Simulation summary

| formula | space group | functional | result |
|---|---|---|---|
| CrNiPdPt | I-4m2, No. 119 | DFT (r2SCAN) | number of 5d electrons per platinum atom in filled states 9.0; DOS-weighted average of E − EF over occupied Pt 5d states -3.72 eV |
| Co5IrPt6 | Immm, No. 71 | DFT (r2SCAN) | number of 3d electrons per cobalt atom in filled states 7.6; DOS-weighted average of E − EF over occupied Co 3d states -2.82 eV; number of 5d electrons per iridium atom in filled states 8.0; DOS-weighted average of E − EF over occupied Ir 5d states -3.22 eV; number of 5d electrons per platinum atom in filled states 9.0; DOS-weighted average of E − EF over occupied Pt 5d states -3.84 eV |
| Ba3GaGe3 | Imm2, No. 44 | DFT (r2SCAN) | number of 5p electrons per barium atom in filled states 6.0; DOS-weighted average of E − EF over occupied Ba 5p states -14.13 eV; number of 4s electrons per gallium atom in filled states 1.2; DOS-weighted average of E − EF over occupied Ga 4s states -6.77 eV; number of 4p electrons per gallium atom in filled states 2.5; DOS-weighted average of E − EF over occupied Ga 4p states -3.20 eV |
| MnRhTiS4 | Cm | DFT (r2SCAN) | number of 3d electrons per manganese atom in filled states 5.3; DOS-weighted average of E − EF over occupied Mn 3d states -3.55 eV; number of 4d electrons per rhodium atom in filled states 7.9; DOS-weighted average of E − EF over occupied Rh 4d states -3.47 eV; number of 3d electrons per titanium atom in filled states 2.7; DOS-weighted average of E − EF over occupied Ti 3d states -3.59 eV |
| K2LiAsBr6 | R-3, No. 148 | r²SCAN+rVV10 | number of 3p electrons per potassium atom in filled states 6.0; centre of gravity of the occupied K 3p states with respect to the top of the valence band -12.34 eV; number of 4s electrons per arsenic atom in filled states 2.0; centre of gravity of the occupied As 4s states with respect to the top of the valence band -9.38 eV; number of 4p electrons per arsenic atom in filled states 2.4; number of 4p electrons per bromine atom in filled states 5.5 |
| C13H13ClN2OS | P-1, No. 2 | r²SCAN+rVV10 | number of 2p electrons per carbon atom in filled states 2.7; centre of gravity of the occupied C 2p states with respect to the top of the valence band -5.11 eV; number of 1s electrons per hydrogen atom in filled states 0.6; centre of gravity of the occupied H 1s states with respect to the top of the valence band -5.70 eV; number of 2p electrons per oxygen atom in filled states 4.6; centre of gravity of the occupied O 2p states with respect to the top of the valence band -3.32 eV |
| RbLiPbCl4 | P2_1/m, No. 11 | r²SCAN+rVV10 | number of 4p electrons per rubidium atom in filled states 6.0; centre of gravity of the occupied Rb 4p states with respect to the top of the valence band -8.87 eV; number of 6s electrons per lead atom in filled states 2.0; centre of gravity of the occupied Pb 6s states with respect to the top of the valence band -5.77 eV; number of 6p electrons per lead atom in filled states 1.2; number of 3p electrons per chlorine atom in filled states 5.6 |
| Cu2Ag7 | I4/mmm, No. 139 | DFT (r2SCAN) | number of 3d electrons per copper atom in filled states 9.8; DOS-weighted average of E − EF over occupied Cu 3d states -2.53 eV; number of 4d electrons per silver atom in filled states 9.9; DOS-weighted average of E − EF over occupied Ag 4d states -4.88 eV |
| Mn2Pd5Pt | Pbam | DFT (r2SCAN) | number of 3d electrons per manganese atom in filled states 5.4; DOS-weighted average of E − EF over occupied Mn 3d states -2.88 eV; number of 4d electrons per palladium atom in filled states 9.3; DOS-weighted average of E − EF over occupied Pd 4d states -2.76 eV; number of 5d electrons per platinum atom in filled states 9.1; DOS-weighted average of E − EF over occupied Pt 5d states -3.03 eV |
| Cu2InF6 | Pnnm, No. 58 | r²SCAN+U | number of 2p electrons per fluorine atom in filled states 5.6; centre of gravity of the occupied F 2p states with respect to the top of the valence band -5.83 eV |
| Li2PaWO6 | P-1, No. 2 | DFT (r2SCAN) | number of 2p electrons per oxygen atom in filled states 4.8; DOS-weighted average of E − EF over occupied O 2p states -5.37 eV |
| Y6BiP2Se3 | C2/m, No. 12 | r²SCAN+rVV10 | number of 4d electrons per yttrium atom in filled states 2.1; number of 6s electrons per bismuth atom in filled states 1.5; DOS-weighted average of E − EF over occupied Bi 6s states -11.48 eV; number of 6p electrons per bismuth atom in filled states 3.8; DOS-weighted average of E − EF over occupied Bi 6p states -2.75 eV; number of 3p electrons per phosphorus atom in filled states 4.0 |